## Nb3SnC2Ge2 in Pmm2
hybrid DFT (HSE06) results
density of states within about 0.2 eV of the Fermi level: 0.520 states/eV per atom

## Pt3Ni2Au in P4/mmm
vdW-DF-C09 results
density of states within about 0.2 eV of the Fermi level: 1.389 states/eV per atom
spin polarisation near the Fermi level: -30.62 %
largest spin moment on one atom: 0.586 μB

## Ni2AuCa2 in Immm
AM05 results
density of states within about 0.2 eV of the Fermi level: 0.511 states/eV per atom

## ZnCdMg6 in I4/mmm
optB88-vdW results
density of states within about 0.2 eV of the Fermi level: 0.360 states/eV per atom

## IrTi2 in I4/mcm
GAM results
density of states within about 0.2 eV of the Fermi level: 1.782 states/eV per atom

## SiWCN in P3m1
OFR2 results
density of states within about 0.2 eV of the Fermi level: 0.643 states/eV per atom
mean Fermi velocity: 2.687 10⁵ m/s

## MoWSi3C5 in R3m
hybrid DFT (HSE06) results
density of states within about 0.2 eV of the Fermi level: 0.241 states/eV per atom

## RuTiWV in F-43m
DFT (r2SCAN) results
density of states within about 0.2 eV of the Fermi level: 0.561 states/eV per atom
mean Fermi velocity: 4.645 10⁵ m/s
shear modulus (Hill average): 76.07 GPa
Young's modulus (Hill average): 206.4 GPa
elastic constant C11: 379.2 GPa
elastic constant C12: 171.0 GPa

## Al4NbTi3 in C2
DFT (LDA) results
remark: doubtful: the average over energy may be far from the value at the Fermi level itself, and can even change the other way
density of states within about 0.2 eV of the Fermi level: 0.814 states/eV per atom

## MoTa2N3 in R32, under uniaxial strain of -1% in the [0001] direction
HISS results
density of states within about 0.2 eV of the Fermi level: 0.283 states/eV per atom
energy relative to the unstrained cell: 2.573 meV/atom
uniaxial stress, positive in tension: -8.362 GPa

## NiCaAsN in P4/nmm
DFT (PBEsol) results
density of states within about 0.2 eV of the Fermi level: 0.429 states/eV per atom
shear modulus (Hill average): 51.51 GPa
Young's modulus (Hill average): 133.9 GPa
elastic constant C11: 156.4 GPa
elastic constant C12: 71.84 GPa
elastic constant C13: 84.39 GPa

## NiGe in P4/nmm, -4.5% biaxial strain parallel to (110), zero out-of-plane strain
DFT (LDA) results
density of states within about 0.2 eV of the Fermi level: 0.308 states/eV per atom
mean Fermi velocity: 5.817 10⁵ m/s

## AuRhLa2 in R3m
MS-PBEl results
density of states within about 0.2 eV of the Fermi level: 0.568 states/eV per atom
mean Fermi velocity: 3.290 10⁵ m/s

## InRh7 in Fm-3m
TM results
density of states within about 0.2 eV of the Fermi level: 1.055 states/eV per atom

## ScLaSi in P4/nmm
hybrid DFT (HSE06) results
density of states within about 0.2 eV of the Fermi level: 1.026 states/eV per atom

## Ti3Si in Pm-3n
PBEsol+SOC results
density of states within about 0.2 eV of the Fermi level: 1.468 states/eV per atom